Q: What does DFT (PBEsol) give for IrPTe in Pmn21 (remark: doubtful: the gap is so narrow that the bands may be inverted)?
A: The harmonic mean of the directional hole effective masses is 0.267 m_0.

Q: What does TM give for Ba1 F6 Re1 in #166?
A: The net spin moment is 0.38 μ_B/atom.

Q: What does GW (G0W0@HSE06) give for Al2 Se1 Te1 in #186?
A: The calculated energy band gap is 2.23 eV.

Task: estimate the DFT (PBEsol) result for Fe1 O9 Ru1 Sr3 Zr1 in #156.
Answer: heat of formation -2.45 eV per atom

Q: What does PET-OMAD-S (machine-learned potential) give for Mo1 O6 Pb3 in #12?
A: The lowest zone-center optical phonon frequency (negative if imaginary) is -90.93 cm⁻¹.

Task: estimate the PBEsol+DMFT result for Ge2 Mn1 Te4 in #166 (+1.5% biaxial strain in the (0001) plane, other dimensions held).
Answer: calculated energy band gap 0.00 eV

Q: What does DFT (LDA) give for Hg1 Mg2 Se1 Te3 Zn1 in #25?
A: The volume per atom is 29.4 Å3/atom.

Task: estimate the DFT (r2SCAN) result for K1 O3 Ru1 in #148 (+1.5% biaxial strain in the (0001) plane).
Answer: unit cell dimension a 5.454 Å, c-axis lattice parameter 17.08 Å, density 4.262 g/cc, mean nearest-neighbour distance 2.102 Å, shortest Ru–X distance (X in the first shell) 1.959 Å and maximum first-shell Ru–neighbour separation r_max 1.959 Å

Q: What does OFR2 give for Sc5Ag4Sn in P4/mmm?
A: The calculated energy band gap is 0.00 eV.

Task: estimate the r2SCAN+SOC result for P2 Pb1 Pd7 in #139 (remark: doubtful).
Answer: density of states within about 0.2 eV of the Fermi energy 0.403 states/eV per atom

Q: What does SevenNet-l3i5 (machine-learned potential) give for Cu5 Pt4 Rh1 in #12?
A: The lowest zone-center optical phonon frequency (negative if imaginary) is 57.51 cm⁻¹.

Task: estimate the DFT (r2SCAN) result for Co1 Ni2 Si4 Zr1 in #25 (remark: doubtful: it includes the strain energy of another functional's geometry).
Answer: heat of formation -0.37 eV per atom

Q: What does evGW0@r2SCAN give for Mg3BN3 in P4/mmm (+1% uniaxial strain along [001])?
A: The calculated energy band gap is 2.07 eV.

Q: What does MS-B86bl give for Nb5 Te4 in #87?
A: The density of states within about 0.2 eV of the Fermi energy is 0.584 states/eV per atom.

Task: estimate the vdW-DF2 result for B2 plutonium monosulfide.
Answer: θD from the mean sound velocity 200.3 K

Task: estimate the DFT (r2SCAN) result for Pb4SSe2Te in F222.
Answer: calculated energy band gap 0.44 eV

Q: What does DD-PBE0 give for cubic K2TeBr6 in Fm-3m?
A: The calculated direct gap Eg,dir is 3.696 eV.

Q: What does hybrid DFT (HSE06) give for C4H12Cl2CoN20 in P4nc (at 4 GPa) (remark: without LO-TO splitting)?
A: The top zone-centre optical mode is 3635 cm⁻¹.

Task: estimate the PET-OMat-S (machine-learned potential) result for CrPt in Pmma (remark: not the ground state).
Answer: incompressibility 225 GPa

Task: estimate the DFT (r2SCAN) result for MnCu2Zn in P4/mmm (-1.5% biaxial strain in the (001) plane).
Answer: net spin moment 0.00 μ_B/atom

Q: What does DFT (r2SCAN) give for Al1 Au1 Se2 in #122?
A: The electron band mass is 0.09 m_0.

Task: estimate the DFT (PBEsol) result for Mg3 S1 Se2 in #6 (remark: doubtful).
Answer: harmonic mean of the directional hole effective masses 0.611 m_0

Task: estimate the PET-MAD-S 1.6 (machine-learned potential) result for As4 Ca2 Ir3 in #99 (-0.75% uniaxial strain along [001]).
Answer: volume per atom 19.0 Å3/atom

Task: estimate the DFT (PBEsol) result for nickel monoaluminide in #166.
Answer: calculated energy band gap 0.00 eV
As measured, NiAl (CsCl structure, Pm-3m) has a band gap of 0 eV (metallic, no gap).

Q: What does DFT (PBEsol) give for Au8 In5 Ni1 in #38?
A: The density of states within about 0.4 eV of the Fermi energy is 0.336 states/eV per atom.

Task: estimate the vdW-DF-C09 result for Hf3 Ni1 Ru2 in #123.
Answer: density of states within about 0.4 eV of the Fermi energy 0.643 states/eV per atom

Q: What does WC give for C1 In2 S1 in #122 (+4.5% uniaxial strain along [110])?
A: The electron band mass is 0.06 m_0.

Task: estimate the DFT (LDA) result for Br5 Ni1 Rb2 in #107.
Answer: maximum spin magnetic moment on a single atom 0.620 Bohr magnetons

Q: What does DFT (PBEsol) give for a 2D form of Ag1 Ga2 S5 Sb1 (remark: doubtful)?
A: The vacuum work function is 3.98 eV.

Q: What does DFT (PBEsol) give for Ba3 O5 Ru1 in #71?
A: The heat of formation is -2.22 eV per atom.

Q: What does hybrid DFT (HSE06) give for Ca2Ag2ZrSe4S in Cm (on the lattice of Sr2Ag2ZrSe4S)?
A: The calculated energy band gap is 1.37 eV.

Q: What does SevenNet-l3i5 (machine-learned potential) give for Cu12 Mg3 W1 in #123?
A: The second-order elastic constant C44 is 57.00 GPa, the Poisson's ratio (Voigt–Reuss–Hill average) is 0.370, the longitudinal sound speed in the polycrystalline material is 4.714 km/s, the aggregate shear-wave velocity VS is 2.142 km/s and the θD from the mean sound velocity is 303.6 K.